Calculations on TaMnS4 (#10) with r²SCAN+rVV10 yield a D(E) averaged from about 0.4 eV below to about 0.4 eV above E_F of 0.332 states/eV per atom, a spin polarization P close to the Fermi level of 50.76 %, a maximum phonon frequency at Γ (simulation cell) of 374.9 cm⁻¹ and a largest on-site spin moment of 3.639 μ_B. With HISS, we obtain for V2MoCo9 (#164) a D(E) averaged from about 0.4 eV below to about 0.4 eV above E_F of 0.343 states/eV per atom. With WC, we obtain for BaYLi2 (#123) a D(E) averaged from about 0.4 eV below to about 0.4 eV above E_F of 1.303 states/eV per atom. With r²SCAN, we obtain for TiC (Immm) (on the lattice of TiB) a D(E) averaged from about 0.4 eV below to about 0.4 eV above E_F of 0.143 states/eV per atom. With HSE, we obtain for BaSrCa2Ni4Si4 (I4mm) a D(E) averaged from about 0.4 eV below to about 0.4 eV above E_F of 0.503 states/eV per atom, a maximum phonon frequency at Γ (simulation cell) of 352.5 cm⁻¹ and an energy of mixing ΔE_mix (reference states: BaCaNi2Si2 and SrCaNi2Si2, both in space group P4mm) of -2.810 meV per atom. Calculations on InGa2P2Sb (#8) with rSCAN yield a D(E) averaged from about 0.4 eV below to about 0.4 eV above E_F of 0.048 states/eV per atom. Calculations on Ag3SbO4 (#218) with r²SCAN yield a D(E) averaged from about 0.4 eV below to about 0.4 eV above E_F of 0.381 states/eV per atom and a maximum phonon frequency at Γ (simulation cell) of 675.6 cm⁻¹. With GGA-PBEsol, we obtain for Sr2Zn2In2Cd3Ga (#5) a D(E) averaged from about 0.4 eV below to about 0.4 eV above E_F of 0.423 states/eV per atom, a maximum phonon frequency at Γ (simulation cell) of 195.2 cm⁻¹ and an energy of mixing ΔE_mix (reference states: SrZnInGa2 and SrZnInCd2, both in space group Imm2) of 8.533 meV per atom. With DFT-LDA, we obtain for Be4TeO3 (P-43m) a D(E) averaged from about 0.4 eV below to about 0.4 eV above E_F of 0.126 states/eV per atom. With HSE12s, we obtain for L12 CrNi3 (Pm-3m) (remark: doubtful: the cell isn't fully relaxed) a D(E) averaged from about 0.4 eV below to about 0.4 eV above E_F of 0.214 states/eV per atom, a spin polarization P close to the Fermi level of -10.63 % and a largest on-site spin moment of 4.047 μ_B. Calculations on Mg4IrMn (#97) with LAK yield a D(E) averaged from about 0.4 eV below to about 0.4 eV above E_F of 0.485 states/eV per atom, a spin polarization P close to the Fermi level of -33.81 % and a largest on-site spin moment of 4.047 μ_B. With HSE12s, we obtain for Zr2S (#164) a D(E) averaged from about 0.4 eV below to about 0.4 eV above E_F of 0.328 states/eV per atom.